DFT results

- orthorhombic CrRe2N2 (Pbcm), (0 1 3)-oriented surface: r2SCAN work function 4.79 eV
- tetragonal Ta2ReOs4GeB2 (P4/mbm), (1 1 0)-oriented surface: r2SCAN work function 4.46 eV
- Sr2CrWO6 double perovskite (I4/m), (1 1 2)-oriented surface: r2SCAN work function 4.34 eV
- monoclinic VReSi4 (C2/m), (1 1 -2)-oriented surface: r2SCAN work function 4.30 eV
- orthorhombic LiCaCuSi (Pmmn), (0 1 1)-oriented surface: r2SCAN work function 2.66 eV
- ZrSn2 (Fddd), (010) surface: r2SCAN work function 4.42 eV
- PtAlSi (Cmce), (100) surface: r2SCAN work function 5.10 eV
- orthorhombic AcAl3 (Cmcm), (1 3 1)-oriented surface: r2SCAN work function 3.79 eV
- hexagonal magnesium diboride, (10-11)-oriented surface: r2SCAN work function 3.56 eV
- orthorhombic ScWOs (Imma), (0 1 1)-oriented surface: r2SCAN work function 2.96 eV
- monoclinic Hf5MoN6 (C2/m), (1 3 1)-oriented surface: r2SCAN work function 2.30 eV
- tetragonal Mg3Rh2Pd2Pb (P4/mmm), (0 0 1)-oriented surface: r2SCAN work function 4.08 eV
- Mn2CoAs3 (R-3m), (01-15) surface: r2SCAN work function 4.59 eV
- monoclinic CrMnSi2 (P21), (1 0 -1)-oriented surface: r²SCAN+rVV10 work function 5.14 eV
- tetragonal LaThCN (P4/nmm), (0 0 1)-oriented surface: r2SCAN work function 1.66 eV
- Lu2OsAl3 (R-3m), (11-23) surface: r2SCAN work function 3.86 eV